Calculated properties

Crystal	Symmetry	Case	Theory	Ionization energy [eV]
(110) Al(OH)2Br·2H2O surface	#15	H termination above Br, from the bulk band edges	r2SCAN+rVV10	7.87